Computed values

At the r²SCAN+rVV10 level, Li4CdP2 (R-3m) shows a minimum optical phonon frequency at q = 0 of 63 cm-1 and a highest zone-centre phonon wavenumber with the longitudinal-optical (LO) correction of 443 cm-1. According to r²SCAN+rVV10, Au₂MgF₁₂ (#115) has a volume of 15.0 Å³ per atom.